compound  space group  case  method  κ_C/(κ_P + κ_C) at T = 300 K (phonon BTE, r2SCAN+U, mass substitution on one element) [%]  four-phonon scattering fraction for heat-carrying phonons at 300 K (BTE, r2SCAN+U, one element's mass changed) [%]  Λ_50 at 300 K (phonon BTE, r2SCAN+U, mass of one element changed) [nm]  a-axis lattice thermal conductivity at 300 K (BTE, r2SCAN+U, atomic mass of one element modified) [W/(m K)]  lattice thermal conductivity along the b axis at 300 K (BTE, r2SCAN+U) with the atomic mass of one element modified [W/(m K)]  κ_L along c at 300 K (r2SCAN+U BTE, modified mass for one element) [W/(m K)]
BaNiO2  Cmcm  temperature: 300, mass of: Ba, mass: 300.0  Boltzmann equation in r²SCAN+U, with Ba's mass set to 300  2.90  13.8  10.4  2.09  2.16  13.75
HfO8Ti3  P-4m2  temperature: 300, mass of: Hf, mass: 47.9  Boltzmann equation in r²SCAN+U, with Hf's mass set to 47.9  19.21  18.0  3.5  6.24  6.24  2.17
CaCu2O4  I41/a  temperature: 300, grain: 50, mass of: Ca, mass: 63.5  Boltzmann equation in r²SCAN+U, with Ca's mass set to 63.5  2.19  3.6  64.4  15.04  15.04  19.32
O6Pt2Ti  P42/mnm  temperature: 300, mass of: Pt, mass: 54.9  Boltzmann equation in r²SCAN+U, with Pt's mass set to 54.9  1.65  7.2  68.3  28.80  28.80  38.23
O4PtTi  Cmmm  temperature: 300, mass of: Pt, mass: 47.9  Boltzmann equation in r²SCAN+U, with Pt's mass set to 47.9  1.58  9.1  41.7  19.94  17.50  43.49
delafossite CuGaO2  R-3m  temperature: 300, mass of: Ga, mass: 27.0  Boltzmann equation in r²SCAN+U, with Ga's mass set to 27  0.63  13.6  44.6  31.76  31.76  45.78
Cs2Mo4O13  R3  temperature: 300, mass of: Cs, mass: 204.4  Boltzmann equation in r²SCAN+U, with Cs's mass set to 204.4  24.00  15.0  5.8  1.42  1.42  0.48
O10PTaV2  P4/n  temperature: 300, mass of: Ta, mass: 92.9  Boltzmann equation in r²SCAN+U, with Ta's mass set to 92.9  12.70  10.5  20.9  5.72  5.72  2.01
LiCo4AlO8  F-43m  temperature: 300, mass of: Li, mass: 65.0  Boltzmann equation in r²SCAN+U, with Li's mass set to 65  0.79  3.3  241.5  43.54  43.54  43.54
CoGa(BO3)2  R-3  temperature: 300, mass of: Ga, mass: 27.0  Boltzmann equation in r²SCAN+U, with Ga's mass set to 27  0.98  2.4  63.4  40.40  40.40  32.69